Simulation summary

compound, symmetry, theory, total magnetic moment per atom [μB per atom]
Ta3O7F, Amm2, r²SCAN+rVV10, 0.0
MoReB2, Amm2, r²SCAN, 0.0
AgI, P3m1, r²SCAN, 0.0
Ta2CSe2, P-3m1, r²SCAN, 0.0
KMg4As3, P4/mmm, r²SCAN, 0.0
Ni5Be4Si3, R-3m, PBEsol, 0.0
RbZnScTe3, Cmcm, r²SCAN+rVV10, 0.0
Na4Hf3Se14, C2/c, r²SCAN+rVV10, 0.0